Simulation summary

## δ-GaSe (space group P6_3mc)
r²SCAN and r²SCAN+rVV10 results
largest ωLO among the polar modes: 310 cm^-1

## V2O5 (space group P2_1/c)
r²SCAN and r²SCAN+rVV10 results
largest ωLO among the polar modes: 1039 cm^-1

## HfSnTe4 (space group Cmc2_1)
r²SCAN and r²SCAN+rVV10 results
largest ωLO among the polar modes: 207 cm^-1

## Sr2BiAlS5 (space group Cmc2_1)
r2SCAN results
largest ωLO among the polar modes: 500 cm^-1

## Ga2TiO5 (space group C2/c)
r2SCAN results
largest ωLO among the polar modes: 821 cm^-1

## Li4Ca(BO3)2 (space group Pnnm)
r2SCAN results
largest ωLO among the polar modes: 1394 cm^-1

## YAlCO (space group P6_3mc)
r2SCAN results
largest ωLO among the polar modes: 796 cm^-1

## FeV3O8 (space group Cm)
r²SCAN+U and HSE06 results
largest ωLO among the polar modes: 1004 cm^-1

## ZnIn3AsTe4 (space group P1)
r²SCAN and r²SCAN+rVV10 results
largest ωLO among the polar modes: 230 cm^-1

## zinc-blende AlAs (space group F-43m)
r2SCAN results
largest ωLO among the polar modes: 399 cm^-1
experimental value: zone-centre LO phonon 404 cm⁻¹ (298 K, approximate value, Raman scattering)

## BaMg2BiSb (space group P3m1)
r²SCAN and r²SCAN+rVV10 results
largest ωLO among the polar modes: 256 cm^-1

## Sr2MnO3F (space group P4/nmm)
r²SCAN+U and HSE06 results
largest ωLO among the polar modes: 736 cm^-1